DFT results

Calculations on Mo3 Sn2 V3 (R32, rhombohedral) with r2SCAN meta-GGA yield a d$_{NN}$(V–Mo) of 2.50 Å and a d$_{NN}$(V–Sn) of 2.76 Å. With r²SCAN shifted to the HSE06 gap, we obtain for Am4 O12 Zr3 (P$\bar{1}$, triclinic) an optical absorption edge at 1 μm⁻¹ (direct transitions only) of 2.95 eV, a calculated absorption edge offset above E$_g$ of 0.02 eV, an optical absorption edge at 10 μm⁻¹ (direct transitions only) of 3.20 eV, a direct optical absorption coefficient α at λ = 589 nm of 0.00 per μm and a maximum theoretical PV efficiency for a 0.5-micrometer-thick absorber (direct absorption only) of 5.2 %. Calculations on Sr2Pd4CuGa3 (P-4m2) with r2SCAN meta-GGA yield a d$_{NN}$(Pd–Ga) of 2.51 Å, a d$_{NN}$(Pd–Cu) of 2.55 Å and a d$_{NN}$(Sr–Pd) of 3.33 Å. With r2SCAN meta-GGA, we obtain for CaY4Mg5 (P4/mmm) a d$_{NN}$(Y–Mg) of 3.30 Å and a d$_{NN}$(Ca–Mg) of 3.43 Å.